Calculated properties

Task: estimate the HSE result for a (11-20) film of Ga4BP4Sb (about 8 Å thick (on the ordered crystal's own axes)) (remark: doubtful: this k-mesh is coarse for a metal).
Answer: valence band maximum below the vacuum level 5.10 eV

Task: estimate the HSE result for MgIn2Se4 (space group I-42m).
Answer: calculated E_gap 1.99 eV

Q: What does GGA-PBEsol give for a Re atom occupying a Ta lattice site in β-lithium orthotantalate (space group #15) (1 out of 4)?
A: The substitution energy E_sub is 5.76 eV.

Task: estimate the r2SCAN+rVV10 result for a neutral H interstitial in RuCoCu2Al6 (space group P3m1) (30-atom cell, from the pure elements).
Answer: E_form -0.01 eV

Task: estimate the r²SCAN result for CsAuNH3 (space group C2/c).
Answer: calculated maximum gap around the Fermi energy 0.766 eV and calculated highest occupied to lowest unoccupied eigenvalue gap 0.766 eV

Task: estimate the r2SCAN+D3(BJ) result for beta′-Mg9Si5.
Answer: E_form -0.14 eV atom⁻¹

Task: estimate the r²SCAN result for Mg8Ga2SnPb (space group I4/mmm).
Answer: DOS within ~0.4 eV of EF 0.328 states/eV per atom, isotropic shear modulus μ (Hill approximation) 28.09 GPa, E_VRH 69.74 GPa, E_mix (ref. Mg4GaSn and Mg4GaPb, both P4/mmm) 0.197 meV atom⁻¹, VRH Poisson's ratio 0.241 and polycrystalline longitudinal elastic wave velocity vl 4.668 km s⁻¹

Q: What does r²SCAN give for Hg2SeTe (space group R3m)?
A: The E_form is -0.21 eV atom⁻¹.

Q: What does DFT-LDA give for the (010) face of Hf1 Mg2 O4 (space group #12) (film 8.2 angstroms in thickness) (remark: doubtful: it includes the strain energy of another functional's geometry)?
A: The γ_surf is 1.73 J m⁻².

Q: What does r²SCAN give for Cu3 Li1 Mn1 Se4 (space group #215)?
A: The DOS within ~0.4 eV of EF is 0.445 states/eV per atom, the electron spin polarization in an energy window around EF is 69.91 % and the largest atomic spin magnetic moment is 3.598 μ_B.

Task: estimate the GGA-PBEsol result for P substituting for Se (3-fold site) in LaCuSe2 (space group P21/c) (1 in 16) (remark: doubtful).
Answer: total magnetic moment per cell 0.248 μ_B and largest atomic spin magnetic moment 0.036 μ_B

Q: What does r²SCAN give for Rb4SeTe (space group R-3m)?
A: The lattice parameter a is 5.874 Å and the lattice parameter c is 28.77 Å.